Simulation summary

Calculations on intermetallic Ba₂Sn₂Bi (Immm) with r²SCAN yield a volume per atom of 37 A^3/atom. Calculations on intermetallic TiTa₄ (C2/m) with r²SCAN yield a volume per atom of 18 A^3/atom. With r2SCAN+U, we obtain for the sodium magnesium manganese oxide Na₂MgMnO₄ (P2/m) a volume per atom of 10 A^3/atom. With r²SCAN, we obtain for Y₃CS₂ (Immm) a volume per atom of 20 A^3/atom. With r2SCAN+U, we obtain for the magnesium vanadium fluoride MgVF₅ (C2/c) a volume per atom of 12 A^3/atom. With r²SCAN, we obtain for HfZr4C4 (I4/m) a volume per atom of 14 A^3/atom. With r2SCAN+rVV10, we obtain for ZrAsTe (Immm) a volume per atom of 23 A^3/atom. With HSE, we obtain for double perovskite Ba₂MnWO₆ a volume per atom of 14 A^3/atom.